DFT results

r2SCAN+D4 run on K2NaH3F6 in #12 finished: static relative permittivity = 5.1